HF<sub>2</sub>⁻-induced splitting of SiF<sub>3</sub>-NHBH<sub>2</sub> (SiBN model cluster) at its Si–N bond under aqueous conditions, 3 additional explicit water molecules, 1 M etchant, associative mechanism / ωB97M-V/SMD//B3LYP-D4 (remark: this method missed its lab check; the change with temperature is unreliable; ωB97M-V's Si-N barriers are far below those from measured etch rates) / ΔG‡ at 80 °C (maximum rise in G from the reactants or any prior minimum) 49.0 kJ/mol / base-10 logarithm of the per-bond Eyring rate in s⁻¹ at 80 °C and an etchant concentration of 1 mol L⁻¹ 5.6
the aqueous cleavage of the Si-Si bond of Si(OH)3-Si(GeH3)3 (a cluster model of SiGe) by HF, 3 further explicit waters, etchant at 1 mol/L, associative path / ωB97M-V/SMD//B3LYP-D4 (remark: this method missed its lab check; the change with temperature is unreliable) / ΔG‡ at 80 °C (maximum rise in G from the reactants or any prior minimum) 69.7 kJ/mol / base-10 logarithm of the per-bond Eyring rate in s⁻¹ at 80 °C and an etchant concentration of 1 mol L⁻¹ 2.6
Ta–O bond cleavage in TaO(OH)<sub>2</sub>-OTaO(OH)<sub>2</sub> (a cluster model of Ta<sub>2</sub>O<sub>5</sub>) by F⁻ in aqueous solution, 6 additional explicit water molecules, 1 M etchant, pathway in which the metal first binds the incoming group / ωB97M-V/SMD//B3LYP-D4 (remark: this method missed its lab check; the change with temperature is unreliable; the metal has fewer neighbors than in many solids, so may react far more easily than its film; the metal may hold too few waters; ωB97M-V's barriers on metals are below measured ones; forms with a further bridge, which can be much lower, were left out) / ΔG‡ at 80 °C (maximum rise in G from the reactants or any prior minimum) 56.2 kJ/mol / base-10 logarithm of the per-bond Eyring rate in s⁻¹ at 80 °C and an etchant concentration of 1 mol L⁻¹ 4.5
the aqueous cleavage of the Ti-O bond of Ti(OH)3-OTi(OH)3 (a cluster model of TiO2) by OH⁻, 4 further explicit waters, etchant at 1 mol/L, hydrolysis / ωB97M-V/SMD//B3LYP-D4 (remark: this method missed its lab check; the change with temperature is unreliable; the metal has fewer neighbors than in many solids, so may react far more easily than its film; the metal may hold too few waters; ωB97M-V's barriers on metals are below measured ones; forms with a further bridge, which can be much lower, were left out) / ΔG‡ at 80 °C (maximum rise in G from the reactants or any prior minimum) 38.0 kJ/mol / base-10 logarithm of the per-bond Eyring rate in s⁻¹ at 80 °C and an etchant concentration of 1 mol L⁻¹ 7.2
aqueous cleavage of the Si-O bond of Si(OH)3-OH by water (helped by H2PO4⁻), 3 additional explicit water molecules, 1 M etchant, associative mechanism / ωB97M-V/SMD//B3LYP-D4 (remark: this method missed its lab check; the change with temperature is unreliable) / ΔG‡ at 80 °C (maximum rise in G from the reactants or any prior minimum) 70.7 kJ/mol / base-10 logarithm of the per-bond Eyring rate in s⁻¹ at 80 °C and an etchant concentration of 1 mol L⁻¹ 2.4 / ΔG‡ at 160 °C (maximum rise in G from the reactants or any prior minimum) 87.3 kJ/mol / base-10 logarithm of the per-bond Eyring rate in s⁻¹ at 160 °C and an etchant concentration of 1 mol L⁻¹ 2.4
OH⁻-induced splitting of GeH<sub>2</sub>(SiH<sub>3</sub>)-SiH<sub>3</sub> (SiGe model cluster) at its Ge–Si bond under aqueous conditions, cluster-continuum, 1 added explicit waters, etchant at 1 M, direct pathway without adduct intermediate / ωB97M-V/SMD//B3LYP-D4 (remark: this method missed its lab check; the change with temperature is unreliable; with so few waters the barrier may be far off; ωB97M-V's barriers for Ge and SiGe are far above those from measured etch rates) / ΔG‡ at 80 °C (maximum rise in G from the reactants or any prior minimum) 104.1 kJ/mol / base-10 logarithm of the per-bond Eyring rate in s⁻¹ at 80 °C and an etchant concentration of 1 mol L⁻¹ -2.5
Sn–O bond cleavage in Sn(OH)<sub>3</sub>-OSn(OH)<sub>3</sub> (a cluster model of SnO<sub>2</sub>) by HF in aqueous solution, 6 additional explicit water molecules, 1 M etchant, pathway in which the metal first binds the incoming group / ωB97M-V/SMD//B3LYP-D4 (remark: this method missed its lab check; the change with temperature is unreliable; the vibrations don't confirm a saddle; the metal has fewer neighbors than in many solids, so may react far more easily than its film; the metal may hold too few waters; ωB97M-V's barriers on metals are below measured ones; forms with a further bridge, which can be much lower, were left out) / ΔG‡ at 80 °C (maximum rise in G from the reactants or any prior minimum) 57.1 kJ/mol / base-10 logarithm of the per-bond Eyring rate in s⁻¹ at 80 °C and an etchant concentration of 1 mol L⁻¹ 4.4
aqueous cleavage of the Si-O bond of Si(CH=CH2)(CH3)2-OSiH3 (a cluster model of a silylated oxide or low-k film) by water, direct reaction in pure water with 3 more waters included explicitly, no intermediate adduct / ωB97M-V/SMD//B3LYP-D4 (remark: this method missed its lab check; the change with temperature is unreliable) / ΔG‡ at 80 °C (maximum rise in G from the reactants or any prior minimum) 147.8 kJ/mol / common logarithm of the transition-state theory (TST) rate per bond per second in pure water at 80 °C -9.0 / ΔG‡ at 160 °C (maximum rise in G from the reactants or any prior minimum) 163.1 kJ/mol / common logarithm of the transition-state theory (TST) rate per bond per second in pure water at 160 °C -6.7
the aqueous cleavage of the Si-Si bond of SiH3-SiH3 (a cluster model of silicon) by water, 4 further explicit waters, in pure water, associative path / ωB97M-V/SMD//B3LYP-D4 (remark: this method missed its lab check; the change with temperature is unreliable) / ΔG‡ at 80 °C (maximum rise in G from the reactants or any prior minimum) 135.9 kJ/mol / common logarithm of the transition-state theory (TST) rate per bond per second in pure water at 80 °C -7.2 / ΔG‡ at 160 °C (maximum rise in G from the reactants or any prior minimum) 148.9 kJ/mol / common logarithm of the transition-state theory (TST) rate per bond per second in pure water at 160 °C -5.0
water-induced Si–Ge bond scission in aqueous Si(GeH<sub>3</sub>)(OH)<sub>2</sub>-GeH<sub>3</sub> (a molecular model of SiGe), +3 explicit H2O, pure H2O, associative / ωB97M-V/SMD//B3LYP-D4 (remark: this method missed its lab check; the change with temperature is unreliable; ωB97M-V's barriers for Ge and SiGe are far above those from measured etch rates) / ΔG‡ at 80 °C (maximum rise in G from the reactants or any prior minimum) 78.7 kJ/mol / common logarithm of the transition-state theory (TST) rate per bond per second in pure water at 80 °C 1.2 / ΔG‡ at 160 °C (maximum rise in G from the reactants or any prior minimum) 92.0 kJ/mol / common logarithm of the transition-state theory (TST) rate per bond per second in pure water at 160 °C 1.9
Si–Ge bond cleavage in Si(GeH<sub>3</sub>)(SiH<sub>3</sub>)(OH)-GeH<sub>3</sub> (a cluster model of SiGe) by F⁻ in aqueous solution, 3 additional explicit water molecules, 1 M etchant, associative mechanism / ωB97M-V/SMD//B3LYP-D4 (remark: this method missed its lab check; the change with temperature is unreliable; ωB97M-V's barriers for Ge and SiGe are far above those from measured etch rates) / ΔG‡ at 80 °C (maximum rise in G from the reactants or any prior minimum) 52.4 kJ/mol / base-10 logarithm of the per-bond Eyring rate in s⁻¹ at 80 °C and an etchant concentration of 1 mol L⁻¹ 5.1
aqueous cleavage of the Si-O bond of Si-OH at a corner of the cube Si8O12, whose other corners bear H (a cluster model of SiO2) by HF, 3 additional explicit water molecules, 1 M etchant, associative mechanism / ωB97M-V/SMD//B3LYP-D4 (remark: this method missed its lab check; the change with temperature is unreliable) / ΔG‡ at 80 °C (maximum rise in G from the reactants or any prior minimum) 72.1 kJ/mol / base-10 logarithm of the per-bond Eyring rate in s⁻¹ at 80 °C and an etchant concentration of 1 mol L⁻¹ 2.2
cleavage of the Si-N bond in SiF<sub>3</sub>-N(SiH<sub>3</sub>)<sub>2</sub> (a Si3N4 model cluster) by aqueous F⁻, no explicit water beyond the model, etchant concentration 1 mol·L⁻¹, associative mechanism / ωB97M-V/SMD//B3LYP-D4 (remark: this method missed its lab check; the change with temperature is unreliable; rough, as its top isn't a saddle; with so few waters the barrier may be far off; ωB97M-V's Si-N barriers are far below those from measured etch rates) / ΔG‡ at 80 °C (maximum rise in G from the reactants or any prior minimum) 163.8 kJ/mol / base-10 logarithm of the per-bond Eyring rate in s⁻¹ at 80 °C and an etchant concentration of 1 mol L⁻¹ -11.4
OH⁻-induced splitting of Ge(SiH<sub>3</sub>)(OH)<sub>2</sub>-SiH<sub>3</sub> (SiGe model cluster) at its Ge–Si bond under aqueous conditions, no explicit water beyond the model, etchant concentration 1 mol·L⁻¹, associative mechanism / ωB97M-V/SMD//B3LYP-D4 (remark: this method missed its lab check; the change with temperature is unreliable; with so few waters the barrier may be far off; ωB97M-V's barriers for Ge and SiGe are far above those from measured etch rates) / ΔG‡ at 80 °C (maximum rise in G from the reactants or any prior minimum) 52.2 kJ/mol / base-10 logarithm of the per-bond Eyring rate in s⁻¹ at 80 °C and an etchant concentration of 1 mol L⁻¹ 5.2
Zr–O bond cleavage in Zr(OH)F<sub>2</sub>-OZr(OH)<sub>3</sub> (a cluster model of ZrO<sub>2</sub>) by F⁻ in aqueous solution, 3 additional explicit water molecules, 1 M etchant, pathway in which the metal first binds the incoming group / ωB97M-V/SMD//B3LYP-D4 (remark: this method missed its lab check; the change with temperature is unreliable; the metal has fewer neighbors than in many solids, so may react far more easily than its film; the metal may hold too few waters; ωB97M-V's barriers on metals are below measured ones; forms with a further bridge, which can be much lower, were left out) / ΔG‡ at 80 °C (maximum rise in G from the reactants or any prior minimum) 64.6 kJ/mol / base-10 logarithm of the per-bond Eyring rate in s⁻¹ at 80 °C and an etchant concentration of 1 mol L⁻¹ 3.3
the aqueous oxidation of the Si-Sb bond of SiH2(OH)-SbH2 (a cluster model of antimony-doped silicon) by HO2⁻, 3 further explicit waters, etchant at 1 mol/L, multistep oxidation / ωB97M-V/SMD//B3LYP-D4 (remark: this method missed its lab check; the change with temperature is unreliable) / effective activation Gibbs energy at 80 °C (maximum rise above the lowest preceding minimum, reactants and off-path minima included) 54.3 kJ/mol / base-10 logarithm of the per-bond Eyring rate in s⁻¹ at 80 °C and an etchant concentration of 1 mol L⁻¹ 4.8
Si–O bond scission in Si(OH)F<sub>2</sub>-OSiH<sub>3</sub>, a molecular model of SiO<sub>2</sub>, via acidic hydrolysis with H<sub>3</sub>O⁺ in water, no explicit water beyond the model, etchant concentration 1 mol·L⁻¹, associative mechanism / ωB97M-V/SMD//B3LYP-D4 (remark: this method missed its lab check; the change with temperature is unreliable; with so few waters the barrier may be far off) / ΔG‡ at 80 °C (maximum rise in G from the reactants or any prior minimum) 101.8 kJ/mol / base-10 logarithm of the per-bond Eyring rate in s⁻¹ at 80 °C and an etchant concentration of 1 mol L⁻¹ -2.2 / ΔG‡ at 160 °C (maximum rise in G from the reactants or any prior minimum) 111.9 kJ/mol / base-10 logarithm of the per-bond Eyring rate in s⁻¹ at 160 °C and an etchant concentration of 1 mol L⁻¹ -0.5
aqueous reaction of HF with SiF<sub>3</sub>–NHSiH<sub>3</sub> (a molecular model of silicon nitride) to cleave the Si–N linkage, 4 additional explicit water molecules, 1 M etchant, associative mechanism / ωB97M-V/SMD//B3LYP-D4 (remark: this method missed its lab check; the change with temperature is unreliable; ωB97M-V's Si-N barriers are far below those from measured etch rates) / ΔG‡ at 80 °C (maximum rise in G from the reactants or any prior minimum) 45.8 kJ/mol / base-10 logarithm of the per-bond Eyring rate in s⁻¹ at 80 °C and an etchant concentration of 1 mol L⁻¹ 6.1
water-induced Si–H bond rupture in SiH(GeH<sub>3</sub>)(OH)–H, a cluster model for SiGe, in aqueous solution, +3 explicit H2O, pure H2O, associative / ωB97M-V/SMD//B3LYP-D4 (remark: this method missed its lab check; the change with temperature is unreliable) / ΔG‡ at 80 °C (maximum rise in G from the reactants or any prior minimum) 117.6 kJ/mol / common logarithm of the transition-state theory (TST) rate per bond per second in pure water at 80 °C -4.5 / ΔG‡ at 160 °C (maximum rise in G from the reactants or any prior minimum) 131.4 kJ/mol / common logarithm of the transition-state theory (TST) rate per bond per second in pure water at 160 °C -2.9
Si–H bond cleavage in the silicon cluster model Si(SiH<sub>3</sub>)<sub>3</sub>-H by OH⁻ in aqueous solution, 6 additional explicit water molecules, 1 M etchant, associative mechanism / ωB97M-V/SMD//B3LYP-D4 (remark: this method missed its lab check; the change with temperature is unreliable) / ΔG‡ at 80 °C (maximum rise in G from the reactants or any prior minimum) 88.1 kJ/mol / base-10 logarithm of the per-bond Eyring rate in s⁻¹ at 80 °C and an etchant concentration of 1 mol L⁻¹ -0.2
H<sub>3</sub>PO<sub>4</sub>-induced Si–C bond rupture in SiF<sub>3</sub>-CH<sub>2</sub>SiH<sub>3</sub> (a molecular model of SiC or SiCO) in aqueous media, 3 additional explicit water molecules, 1 M etchant, associative mechanism / ωB97M-V/SMD//B3LYP-D4 (remark: this method missed its lab check; the change with temperature is unreliable) / ΔG‡ at 80 °C (maximum rise in G from the reactants or any prior minimum) 161.5 kJ/mol / base-10 logarithm of the per-bond Eyring rate in s⁻¹ at 80 °C and an etchant concentration of 1 mol L⁻¹ -11.0 / ΔG‡ at 160 °C (maximum rise in G from the reactants or any prior minimum) 178.8 kJ/mol / base-10 logarithm of the per-bond Eyring rate in s⁻¹ at 160 °C and an etchant concentration of 1 mol L⁻¹ -8.6
the aqueous cleavage of the Si-C bond of Si(OH)-CH2 at a corner of the cage Si4(CH2)6, whose other corners bear H (a cluster model of SiC) by acid hydrolysis with H3O⁺, 3 further explicit waters, etchant at 1 mol/L, dissociative path / ωB97M-V/SMD//B3LYP-D4 (remark: this method missed its lab check; the change with temperature is unreliable; probably too high, as the hydronium must stay beside the bond) / ΔG‡ at 80 °C (maximum rise in G from the reactants or any prior minimum) 168.8 kJ/mol / base-10 logarithm of the per-bond Eyring rate in s⁻¹ at 80 °C and an etchant concentration of 1 mol L⁻¹ -12.1 / ΔG‡ at 160 °C (maximum rise in G from the reactants or any prior minimum) 184.5 kJ/mol / base-10 logarithm of the per-bond Eyring rate in s⁻¹ at 160 °C and an etchant concentration of 1 mol L⁻¹ -9.3
Ge–O bond-breaking reaction in aqueous HF<sub>2</sub>⁻ etching of SiGe oxide, modeled by the Ge(OH)<sub>3</sub>-OSiH<sub>3</sub> cluster, 4 additional explicit water molecules, 1 M etchant, associative mechanism / ωB97M-V/SMD//B3LYP-D4 (remark: this method missed its lab check; the change with temperature is unreliable) / ΔG‡ at 80 °C (maximum rise in G from the reactants or any prior minimum) 47.1 kJ/mol / base-10 logarithm of the per-bond Eyring rate in s⁻¹ at 80 °C and an etchant concentration of 1 mol L⁻¹ 5.9
oxidative attack of H<sub>2</sub>O<sub>2</sub> on the Si–Si bond of Si(SiH<sub>3</sub>)F<sub>2</sub>–SiH<sub>3</sub> (a cluster representing silicon) in water, one-step oxidation at an etchant concentration of 1 mol/L, without further explicit waters / ωB97M-V/SMD//B3LYP-D4 (remark: this method missed its lab check; the change with temperature is unreliable; a closed shell was kept, though an open one is lower; probably too high, as this functional overestimates saddles with a long O-O bond) / ΔG‡ at 80 °C (maximum rise in G from the reactants or any prior minimum) 145.0 kJ/mol / base-10 logarithm of the per-bond Eyring rate in s⁻¹ at 80 °C and an etchant concentration of 1 mol L⁻¹ -8.6